Simulation summary

compound & space group & system & theory & remark & result \\
\hline
Ag2Al2SeS3 & C2 & - & r2SCAN+rVV10 & - & average volume per atom 21.7 A^3/atom \\
Li$_{8}$GeO$_{6}$ & P6$_{3}$cm, #185 & - & hybrid DFT (HSE06) & - & computed E$_{g}$^dir 5.50 eV \\
HgAg$_{2}$SiS$_{4}$ & Pc, #7 & - & DFT (r2SCAN) & - & average volume per atom 22.4 A^3/atom \\
half-Heusler PtScSb (331) & - & - & DFT (r2SCAN) & may be polar & surface energy σ 1.49 J m-2 \\
AlPd$_{2}$Li$_{2}$ & I4/mmm, #139 & - & DFT-PBEsol & - & formation energy from the elements -0.62 eV per atom \\
Ag2CrO4 & Pnma & (100) surface, no spin & DFT (r2SCAN) & - & surface energy σ 0.45 J m-2 \\
Ti2WZn & Fm-3m & - & DFT (r2SCAN) & - & average volume per atom 15.5 A^3/atom \\
CoFeSb & F$\bar{4}$3m, #216 & - & DFT (r2SCAN) & - & rigidity modulus 61 GPa; Young's modulus of elasticity 160 GPa \\
Hf$_{5}$C$_{3}$Te (0001) & P$\bar{6}$2m, #189 & - & DFT (r2SCAN) & - & surface energy σ 0.07 J m-2 \\
VLu$_{2}$Si$_{3}$ & P6$_{3}$/mmc, #194 & - & DFT (r2SCAN) & - & formation energy from the elements -0.56 eV per atom \\
WSn$_{3}$Te$_{3}$Se$_{2}$ & Pc, #7 & - & HSE06+D3 & - & magnetic moment per atom 0.00 μ_B/atom \\
Al$_{3}$Ag$_{2}$C (0001) & P$\bar{3}$m1, #164 & - & DFT (r2SCAN) & - & surface energy σ 0.87 J m-2 \\
Be$_{2}$Zr$_{2}$Sb & R$\bar{3}$m, #166 & - & DFT (r2SCAN) & - & formation energy from the elements -0.40 eV per atom \\
CuLa$_{4}$Li$_{3}$O$_{4}$Te$_{4}$ & P$\bar{4}$2m, #111 & - & hybrid DFT (HSE06) & - & computed band-gap energy 2.80 eV \\
VAcO$_{4}$ & P6$_{2}$22, #180 & no spin & DFT (r2SCAN) & - & computed E$_{g}$^dir 3.91 eV \\
AlCaGeN$_{3}$ & P2$_{1}$, #4 & - & hybrid DFT (HSE06) & - & computed E$_{g}$^dir 4.68 eV \\